DFT results

r2SCAN run on Ta₃Mo₄ [R3̄m] finished: resistivity × MFP, worst axis = 11.6 ×10⁻¹⁶ Ω m²
r2SCAN run on Ca₂Mg₃Pd₄ [Cmce] finished: resistivity × MFP, worst axis = 27.4 ×10⁻¹⁶ Ω m²
r2SCAN run on Sc₃SiC₃ [Cmcm] finished: resistivity × MFP, worst axis = 74.2 ×10⁻¹⁶ Ω m²
r2SCAN run on La₃IrZn [Fmmm] finished: resistivity × MFP, worst axis = 25.4 ×10⁻¹⁶ Ω m²
r2SCAN run on Fe₂NiPt₉ [P4/mmm] finished: resistivity × MFP, worst axis = 11.3 ×10⁻¹⁶ Ω m², spin polarisation of the current = 36 %
r2SCAN run on Ni₃Cu [P6₃/mmc] finished: resistivity × MFP, worst axis = 10.3 ×10⁻¹⁶ Ω m², spin polarisation of the current = 58 %
r2SCAN+rVV10 run on Co₂Te₂BrCl [Pmm2] finished: resistivity × MFP, worst axis = 788 ×10⁻¹⁶ Ω m²
r2SCAN run on Sc₂VRu₅Si₂ [P4/mbm] finished: resistivity × MFP, worst axis = 45.0 ×10⁻¹⁶ Ω m²
r2SCAN run on RuPt₂ [Cmcm] finished: resistivity × MFP, worst axis = 9.03 ×10⁻¹⁶ Ω m²
r2SCAN run on Hf₃PdN [Cmcm] finished: resistivity × MFP, worst axis = 24.8 ×10⁻¹⁶ Ω m²
r2SCAN run on LaY₂MgO [P4/mmm] finished: resistivity × MFP, worst axis = 17.0 ×10⁻¹⁶ Ω m²
r2SCAN run on PrFeSi [P4/nmm] finished: resistivity × MFP, worst axis = 33.9 ×10⁻¹⁶ Ω m²